{"formula": "excess fluorine atom in a-TaN", "case": "in one cell, at the most stable site, with nearby atoms Ta 2.16, Ta 2.16, N 2.50 Å away", "xc": "r²SCAN", "remark": "a learned potential made the glass", "vibrational frequency of F in the fixed host (lowest of three modes) [cm⁻¹]": 241, "vibrational frequency of F in the fixed host (middle of three modes) [cm⁻¹]": 290, "vibrational frequency of F in the fixed host (highest of three modes) [cm⁻¹]": 403}
{"formula": "polar orthorhombic (Pca21) HfO2", "case": "(101) film at +2% biaxial strain, uniform polarization reversal with oxygen crossing the cation planes, through Pbcm", "xc": "r2SCAN+rVV10", "volume per cation site (at the transition state) [Å³]": 33.41, "calculated band gap (at the transition state) [eV]": 4.7}
{"formula": "step in which adsorbed AlH(CH3)2 and adsorbed RhCl3 react to give adsorbed AlH(CH3)2Cl and adsorbed RhCl2 on Al/Rh-terminated RhAl(110)", "xc": "harmonic transition-state theory on r2SCAN+rVV10//rev-vdW-DF2", "remark": "the same calculation in rev-vdW-DF2 missed its lab check on barriers; a bond is so stretched that an adsorbate may be little more than its pieces; the saddle is only one stage's, and another may be higher; DFT didn't follow the whole path", "log10 of the forward rate constant in s⁻¹ (200 °C, per site at unit coverages)": 9.4, "log10 of the forward rate constant in s⁻¹ (300 °C, per site at unit coverages)": 9.9, "log10 of the forward rate constant in s⁻¹ (400 °C, per site at unit coverages)": 10.2, "log10 of the backward rate constant in s⁻¹ (300 °C, per site at unit coverages)": 2.7}
{"formula": "hydrolysis of the Mo–O bond in the MoO3 cluster model MoO2(OH)-OMoO2OH by H2O in aqueous solution", "case": "hydrolysis in pure water, 3 additional explicit water molecules", "xc": "ωB97M-V/C-PCM//B3LYP-D4", "remark": "this method missed its lab check; includes the metal's uptake of water; the metal may hold too few waters; forms with a further bridge, which can be much lower, were left out", "Gibbs energy of the reactant complex relative to the separated reactants (25 °C) [kJ/mol]": 17.7, "Gibbs energy of the product complex relative to the separated reactants (25 °C) [kJ/mol]": 34.2}
{"formula": "PdSi", "sg": "Pnma", "case": "Si_i, lowest-energy non-dumbbell interstitial found, in an open site", "xc": "r2SCAN + dilute-defect thermodynamics", "remark": "not checked against measurements", "effective (Arrhenius) formation energy at 300 °C (stoichiometric crystal) [eV]": 3.14, "effective (Arrhenius) formation energy at 300 °C (0.2 at.% excess Pd) [eV]": 3.95, "effective (Arrhenius) formation energy at 300 °C (0.2 at.% excess Si) [eV]": 2.41}
{"formula": "gaseous Ga(NCO)3", "case": "name: tris(isocyanato)gallium", "xc": "ωB97X-D3(BJ)", "zero-point energy [eV]": 1.112}
{"formula": "two-atom system of uncharged K and Sn in free space", "case": "lowest-energy electronic solution found, vs. two non-interacting atoms", "xc": "scalar-relativistic MP2", "remark": "not checked against measurements", "interaction energy (0.3 Å apart) [eV]": 6553.1, "interaction energy (0.35 Å apart) [eV]": 4420.5, "interaction energy (0.4 Å apart) [eV]": 3106.5, "interaction energy (0.45 Å apart) [eV]": 2258.6, "interaction energy (0.5 Å apart) [eV]": 1690.9, "interaction energy (0.6 Å apart) [eV]": 994.5}
{"formula": "the reaction CH3NH2* → CH3* + NH2* on Al/Ni-terminated NiAl(110)", "xc": "harmonic transition-state theory on rev-vdW-DF2", "remark": "this method missed its lab check on barriers", "log10 of the forward rate constant in s⁻¹ (200 °C)": -7.2, "log10 of the forward rate constant in s⁻¹ (300 °C)": -3.3, "log10 of the forward rate constant in s⁻¹ (400 °C)": -0.6, "log10 of the backward rate constant in s⁻¹ (300 °C, per site at unit coverages)": -0.9, "log10 of the reaction probability per collision from the gas (300 °C)": -11.1}
{"formula": "two-atom system of uncharged Be and Bi in free space", "case": "lowest electronic state found, head-on collision, vs. center-of-mass energy", "xc": "scalar-relativistic LDA", "remark": "not checked against measurements; lacks spin-orbit coupling, which matters here", "distance of closest approach (at 1 eV) [Å]": 1.731, "distance of closest approach (at 3 eV) [Å]": 1.618, "distance of closest approach (at 10 eV) [Å]": 1.400, "distance of closest approach (at 30 eV) [Å]": 1.134, "distance of closest approach (at 100 eV) [Å]": 0.851}
{"formula": "dissociative electron capture by Co(OH)2 in the gas phase giving Co(OH) + OH⁻", "xc": "ωB97M-V//ωB97X-D3(BJ)", "remark": "not checked against measurements; spin-contaminated", "thermochemical threshold energy at 0 K [eV]": 2.55}
{"formula": "amorphous Si3N4 with 4.3 NH2 and 4.3 NH per nm²", "case": "(tert-butylimido)tris(dimethylamido)tantalum adsorbed, 1.16 nm² cell", "xc": "optB88-vdW//r2SCAN+rVV10", "remark": "not checked against measurements; crowded by its periodic images; one patch of a glass that a learned potential made; the slab has a lower form", "molecular adsorption energy (negative if bound) [eV]": -1.35}
{"formula": "Ru(OAc)2⁻ + OAc channel of dissociative attachment to Ru(OAc)3 in the gas phase", "xc": "r2SCAN-D4//ωB97X-D3(BJ)", "remark": "not checked against measurements", "thermochemical threshold energy at 0 K [eV]": 2.28}